{"compound": "lithium cadmium rhenium nitride (LiCdRe3N6)", "space_group": "R3, no. 146", "method": "DFT-PBE", "magnetic moment [μB/atom]": 0.0}
{"compound": "MoSb2O6", "space_group": "Fmm2, no. 42", "method": "r2SCANh", "magnetic moment [μB/atom]": 0.0}
{"compound": "CsLaO2", "space_group": "P-3m1", "method": "r2SCAN+rVV10", "magnetic moment [μB/atom]": 0.0}
{"compound": "ErIrSi3", "space_group": "I4mm", "method": "DFT-PBE", "remark": "4f moments left out", "magnetic moment [μB/atom]": 0.0}
{"compound": "intermetallic Co2NiGa2", "space_group": "I4/mmm, no. 139", "method": "DFT (r2SCAN)", "magnetic moment [μB/atom]": 0.6}
{"compound": "lithium silver iodide (Li4AgI5)", "space_group": "R3m, no. 160", "method": "r2SCAN+rVV10", "magnetic moment [μB/atom]": 0.0}
{"compound": "lead gallium osmium oxide (Pb2GaOsO6)", "space_group": "C2/m, no. 12", "method": "DFT (r2SCAN)", "magnetic moment [μB/atom]": 0.0}
{"compound": "bismuth selenoiodide", "space_group": "Pnma, no. 62", "method": "vdW-DF3-opt2", "magnetic moment [μB/atom]": 0.0}
{"compound": "ThGeN3", "space_group": "P21/c", "method": "DFT (r2SCAN)", "magnetic moment [μB/atom]": 0.0}
{"compound": "SrAlAsS", "space_group": "P3m1", "method": "hybrid DFT (HSE06)", "magnetic moment [μB/atom]": 0.0}
{"compound": "potassium titanium chromium hydride (KTiCrH7)", "space_group": "Cmme, no. 67", "method": "DFT-PBE", "magnetic moment [μB/atom]": 0.0}
{"compound": "NaCuSb", "space_group": "P63/mmc", "method": "DFT (r2SCAN)", "magnetic moment [μB/atom]": 0.1}